Calculated properties

tetragonal lanthanum copper silicide (LaCuSi) [I41md, no. 109] was studied in r2SCAN, where its La 5d orbital occupancy per atom equals 2.2, its La 5d-band center vs. EF (occupied states) equals -2.35 eV, its La 4f orbital occupancy per atom equals 0.2, its La 4f-band center vs. EF (occupied states) equals -1.65 eV, its Cu 3d orbital occupancy per atom equals 9.7 and its Cu 3d-band center vs. EF (occupied states) equals -3.42 eV. Within r2SCAN, orthorhombic Mg-Co-Zn compound MgCoZn [Imma, no. 74] is found to have a Co 3d orbital occupancy per atom of 8.0, a Co 3d-band center vs. EF (occupied states) of -2.06 eV, a Zn 3d orbital occupancy per atom of 10 and a Zn 3d-band center vs. EF (occupied states) of -7.52 eV. Within r2SCAN, FePd12Cu3 [P4/mmm] is found to have a Fe 3d orbital occupancy per atom of 6.3, a Fe 3d-band center vs. EF (occupied states) of -4.07 eV, a Pd 4d orbital occupancy per atom of 9.3, a Pd 4d-band center vs. EF (occupied states) of -2.74 eV, a Cu 3d orbital occupancy per atom of 9.8 and a Cu 3d-band center vs. EF (occupied states) of -2.08 eV. Sr3Au4Zn2Al2 [P-3m1] was studied in r2SCAN, where its Au 5d orbital occupancy per atom equals 9.8, its Au 5d-band center vs. EF (occupied states) equals -5.06 eV, its Zn 3d orbital occupancy per atom equals 10, its Zn 3d-band center vs. EF (occupied states) equals -7.62 eV, its Al 3p orbital occupancy per atom equals 2.3 and its Al 3p-band center vs. EF (occupied states) equals -2.96 eV. tetragonal Ti-Nb-Mn compound TiNb2Mn [I4/mmm, no. 139] was studied in r2SCAN, where its Ti 3d orbital occupancy per atom equals 2.8, its Ti 3d-band center vs. EF (occupied states) equals -1.71 eV, its Nb 4d orbital occupancy per atom equals 4.3, its Nb 4d-band center vs. EF (occupied states) equals -2.04 eV, its Mn 3d orbital occupancy per atom equals 6.0 and its Mn 3d-band center vs. EF (occupied states) equals -1.57 eV. Within r²SCAN+rVV10, C8H15AlN4O8P2 [P-1] is found to have an O 2p orbital occupancy per atom of 5.1, a VBM-referenced center of mass of the occupied O 2p partial DOS of -3.32 eV, a N 2p orbital occupancy per atom of 3.7, a VBM-referenced center of mass of the occupied N 2p partial DOS of -6.11 eV, a H 1s orbital occupancy per atom of 0.6 and a VBM-referenced center of mass of the occupied H 1s partial DOS of -6.12 eV. Within r2SCAN, orthorhombic V-Ru compound VRu3 [Pmm2, no. 25] is found to have a V 3d orbital occupancy per atom of 3.8, a V 3d-band center vs. EF (occupied states) of -2.00 eV, a Ru 4d orbital occupancy per atom of 7.2 and a Ru 4d-band center vs. EF (occupied states) of -3.01 eV. monoclinic silver mercury uranium sulfide (Ag2Hg2US6) [C2/m, no. 12] was studied in r²SCAN+rVV10, where its Ag 4d orbital occupancy per atom equals 9.8, its VBM-referenced center of mass of the occupied Ag 4d partial DOS equals -3.78 eV, its Hg 5d orbital occupancy per atom equals 9.9, its VBM-referenced center of mass of the occupied Hg 5d partial DOS equals -7.26 eV, its U 6d orbital occupancy per atom equals 2.8 and its U 5f orbital occupancy per atom equals 2.8. tetragonal zirconium titanium gold nitride (Zr2TiAuN) [P4/mmm, no. 123] was studied in r2SCAN, where its Zr 4d orbital occupancy per atom equals 2.9, its Zr 4d-band center vs. EF (occupied states) equals -2.44 eV, its Ti 3d orbital occupancy per atom equals 2.8, its Ti 3d-band center vs. EF (occupied states) equals -1.81 eV, its Au 5d orbital occupancy per atom equals 9.5 and its Au 5d-band center vs. EF (occupied states) equals -5.01 eV. Cs2PbS2 [P21/c] was studied in r²SCAN+rVV10, where its Cs 5p orbital occupancy per atom equals 5.9, its VBM-referenced center of mass of the occupied Cs 5p partial DOS equals -8.48 eV, its Pb 6s orbital occupancy per atom equals 1.8, its VBM-referenced center of mass of the occupied Pb 6s partial DOS equals -7.24 eV, its Pb 6p orbital occupancy per atom equals 1.9 and its S 3p orbital occupancy per atom equals 5.0. tetragonal nickel tin sulfide (Ni9Sn2S2) [I-4m2, no. 119] was studied in r2SCAN, where its S 3p orbital occupancy per atom equals 4.6 and its S 3p-band center vs. EF (occupied states) equals -6.01 eV. monoclinic yttrium platinum boride (YPt3B) [P21/m, no. 11] was studied in r2SCAN, where its Y 4d orbital occupancy per atom equals 2.1, its Y 4d-band center vs. EF (occupied states) equals -3.21 eV, its Pt 5d orbital occupancy per atom equals 8.9, its Pt 5d-band center vs. EF (occupied states) equals -3.63 eV, its B 2p orbital occupancy per atom equals 2.4 and its B 2p-band center vs. EF (occupied states) equals -5.33 eV.